DFT results

Formula, Symmetry, System, Functional, Remark, Result
Hf₂TiSnS₈, -, two-dimensional structure, PBEsol, -, reciprocal of the direction-averaged inverse hole effective mass 0.327 m_e
Al₂ScGaO₆, Cm, -, PBE, doubtful, reciprocal of the direction-averaged inverse hole effective mass 2.815 m_e
Rb₂BiSbAl₂O₇, P3m1, -, LDA, -, reciprocal of the direction-averaged inverse hole effective mass 1.706 m_e
ordered TlGaSe₀.₂₅S₀.₂₅Te₁.₅, Amm2, -, PBE, -, reciprocal of the direction-averaged inverse hole effective mass 0.551 m_e; ΔH_mix relative to Tl₂Ga₂SeTe₃ (Cmcm) and Tl₂Ga₂STe₃ (Cmcm) 0.207 meV per atom
Al10Sb5PAs4, P1, -, r²SCAN, -, reciprocal of the direction-averaged inverse hole effective mass 0.350 m_e
PbSe, Cmcm, "two-dimensional structure, 4-layer slab", rev-vdW-DF2, doubtful, reciprocal of the direction-averaged inverse hole effective mass 0.178 m_e
Na2BiSbO6, R3, -, PBE, doubtful, reciprocal of the direction-averaged inverse hole effective mass 6.540 m_e
Si₃Sn₂C, P321, -, PBEsol, -, reciprocal of the direction-averaged inverse hole effective mass 0.385 m_e; polycrystalline shear modulus in the Voigt-Reuss-Hill approximation 54.33 GPa; Young's modulus (Voigt–Reuss–Hill average) 136.1 GPa; maximum zone-centre vibrational frequency of the computational cell 750.8 cm⁻¹; ΔH_mix relative to SiSn (P6̄m2) and SiC (P6̄m2) 103.8 meV per atom; isotropic Poisson ratio (VRH) 0.253